DFT results

learned potential, on a structure that it relaxed and DFT didn't predicts that the (110) surface of CuMnCrO4 in P4122 has a CO adsorption energy from a machine learning potential (structure relaxed with that potential, not DFT) of -0.75 eV, a H2O adsorption energy from a machine learning potential (structure relaxed with that potential, not DFT) of -0.93 eV and an E_ads(CO) − E_ads(H2O) (MLIP energies, MLIP-relaxed geometry, no DFT relaxation) of 0.18 eV.
learned potential, on a structure that it relaxed and DFT didn't gives the (01-11) surface of PdPtGa2Al in P3m1 a CO adsorption energy from a machine learning potential (structure relaxed with that potential, not DFT) of -0.82 eV.
learned potential, on a structure that it relaxed and DFT didn't predicts that a (111)-oriented cubic RhInSn surface in #216 has a CO adsorption energy from a machine learning potential (structure relaxed with that potential, not DFT) of -1.21 eV.
learned potential, on a structure that it relaxed and DFT didn't predicts that a (100)-oriented orthorhombic Ru3Zn surface in #57 has a CO adsorption energy from a machine learning potential (structure relaxed with that potential, not DFT) of -1.00 eV.
learned potential, on a structure that it relaxed and DFT didn't gives a (111)-oriented cubic PtGe2 surface in #225 a CO adsorption energy from a machine learning potential (structure relaxed with that potential, not DFT) of -0.12 eV.
learned potential, on a structure that it relaxed and DFT didn't gives the (100) surface of Zr2IrAu2In in Amm2 a CO adsorption energy from a machine learning potential (structure relaxed with that potential, not DFT) of -1.04 eV.
learned potential, on a structure that it relaxed and DFT didn't predicts that a (001)-oriented orthorhombic CuNi2Te2 surface in #25 has a CO adsorption energy from a machine learning potential (structure relaxed with that potential, not DFT) of -0.95 eV.
learned potential, on a structure that it relaxed and DFT didn't gives a (110)-oriented cubic Ti2RuOs surface in #225 a CO adsorption energy from a machine learning potential (structure relaxed with that potential, not DFT) of -2.19 eV.
learned potential, on a structure that it relaxed and DFT didn't gives the (110) surface of LiRhAl2 in Fm-3m a CO adsorption energy from a machine learning potential (structure relaxed with that potential, not DFT) of -1.16 eV.